DFT results

MoLaO3 (Pnma, No. 62), temperature: 300 | r²SCAN+U (remark: without scattering by spins) | lattice thermal conductivity along the most conductive direction at 300 K (BTE, r2SCAN+U): 5.41 W/m·K | r2SCAN+U BTE mean phonon thermal conductivity at 300 K neglecting phonon-isotope scattering: 5.29 W/m·K | κ_ph,a (300 K, r2SCAN+U BTE): 5.32 W/m·K | r2SCAN+U phonon thermal conductivity in the b direction at 300 K from the Boltzmann transport equation: 5.00 W/m·K | phonon thermal conductivity in the c direction at 300 K from the BTE with r2SCAN+U force constants: 5.41 W/m·K
Nb2CaN3 (P63/mcm, No. 193) | r2SCAN | volume per atom: 11 Å³ per atom